Computed values

monoclinic Rh₄Si₃P in Pm, No. 6 was studied in r2SCAN, where its shear modulus G equals 103 GPa, its E-modulus equals 264 GPa, its ν equals 0.28, its theoretical density equals 7.91 g/cm³, its bulk modulus B equals 201 GPa and its universal elastic anisotropy (A_U) equals 0.38.

Within r2SCAN+rVV10, monoclinic AgB₂PO₆ in C2/c, No. 15 is found to have a shear modulus G of 26.5 GPa, an E-modulus of 66.8 GPa, a ν of 0.26, a theoretical density of 3.83 g/cm³, a bulk modulus B of 38.7 GPa and a universal elastic anisotropy (A_U) of 2.0.

Ca2Ir7Al12 in P-6 was studied in r2SCAN, where its shear modulus G equals 48.6 GPa, its E-modulus equals 131 GPa, its ν equals 0.35, its theoretical density equals 8.50 g/cm³, its bulk modulus B equals 142 GPa and its universal elastic anisotropy (A_U) equals 0.76.

Within r2SCAN, monoclinic Na₄SnO₃ in Cc, No. 9 is found to have a shear modulus G of 24.1 GPa, an E-modulus of 60.0 GPa, a ν of 0.25, a theoretical density of 3.25 g/cm³, a bulk modulus B of 38.5 GPa and a universal elastic anisotropy (A_U) of 0.34.

NiCuAu2 in Cmmm was studied in r2SCAN, where its shear modulus G equals 43.8 GPa, its E-modulus equals 121 GPa, its ν equals 0.38, its theoretical density equals 15.1 g/cm³, its bulk modulus B equals 168 GPa and its universal elastic anisotropy (A_U) equals 3.9.

Within r2SCAN, Co4Si in I4/m is found to have a shear modulus G of 58.1 GPa, an E-modulus of 157 GPa, a ν of 0.35, a theoretical density of 8.10 g/cm³, a bulk modulus B of 180 GPa and a universal elastic anisotropy (A_U) of 14.

tetragonal Sr₂Ca₂As₂O in I4/mmm, No. 139 was studied in r2SCAN+rVV10, where its shear modulus G equals 44.0 GPa, its E-modulus equals 106 GPa, its ν equals 0.20, its theoretical density equals 4.12 g/cm³, its bulk modulus B equals 58.9 GPa and its universal elastic anisotropy (A_U) equals 0.12.

Nd3MnAlS7 in P63 was studied in r2SCAN, where its shear modulus G equals 32.2 GPa, its E-modulus equals 82.2 GPa, its ν equals 0.28, its theoretical density equals 4.60 g/cm³, its bulk modulus B equals 61.1 GPa and its universal elastic anisotropy (A_U) equals 0.77.

Within r2SCAN, MgTi2Ir2 in P4/mbm is found to have a shear modulus G of 56.0 GPa, an E-modulus of 152 GPa, a ν of 0.36, a theoretical density of 10.2 g/cm³, a bulk modulus B of 175 GPa and a universal elastic anisotropy (A_U) of 1.0.

orthorhombic CaLaCu₄ in Immm, No. 71 was studied in r2SCAN, where its shear modulus G equals 17.9 GPa, its E-modulus equals 49.1 GPa, its ν equals 0.37, its theoretical density equals 5.98 g/cm³, its bulk modulus B equals 62.3 GPa and its universal elastic anisotropy (A_U) equals 0.33.

half-Heusler YPdSb in F-43m, No. 216 was studied in r2SCAN, where its shear modulus G equals 47.6 GPa, its E-modulus equals 123 GPa, its ν equals 0.29, its theoretical density equals 7.41 g/cm³, its bulk modulus B equals 95.6 GPa and its universal elastic anisotropy (A_U) equals 0.02.

cubic ScNiRuIn in F-43m, No. 216 was studied in r2SCAN, where its shear modulus G equals 68.6 GPa, its E-modulus equals 179 GPa, its ν equals 0.30, its theoretical density equals 8.42 g/cm³, its bulk modulus B equals 151 GPa and its universal elastic anisotropy (A_U) equals 0.30.

Within r2SCAN, tetragonal CaPd₈Al₄ in I4/mmm, No. 139 is found to have a shear modulus G of 51.6 GPa, an E-modulus of 138 GPa, a ν of 0.34, a theoretical density of 8.15 g/cm³, a bulk modulus B of 142 GPa and a universal elastic anisotropy (A_U) of 0.47.

Within r2SCAN, orthorhombic Sr₄Au₃Al in Pmm2, No. 25 is found to have a shear modulus G of 14.4 GPa, an E-modulus of 38.2 GPa, a ν of 0.33, a theoretical density of 6.60 g/cm³, a bulk modulus B of 36.4 GPa and a universal elastic anisotropy (A_U) of 0.78.

Within r2SCAN, cubic MgPtCu₄ in F-43m, No. 216 is found to have a shear modulus G of 56.3 GPa, an E-modulus of 150 GPa, a ν of 0.33, a theoretical density of 10 g/cm³, a bulk modulus B of 150 GPa and a universal elastic anisotropy (A_U) of 0.06.

wurtzite MnO was studied in r2SCAN+U, where its shear modulus G equals 25.9 GPa, its E-modulus equals 72.4 GPa, its ν equals 0.40, its theoretical density equals 4.43 g/cm³, its bulk modulus B equals 118 GPa and its universal elastic anisotropy (A_U) equals 0.05. As measured, MnO (Fm-3m) has a Poisson's ratio of 0.302 (350 K, isotropic, derived from measured elastic moduli) and a density of 5.44 g/cm³ (given as specific gravity). As measured, MnO (cubic, Fm-3m) has a Young's modulus of 173 GPa (polycrystal, 293 K, isotropic average from single-crystal data). As measured, MnO (rock salt, Fm-3m) has a shear modulus of 69 GPa (single crystal, 280 K, Hill average from single-crystal constants, ultrasonic pulse) and a bulk modulus of 147.27 GPa (296 K, adiabatic, pulse ultrasonics).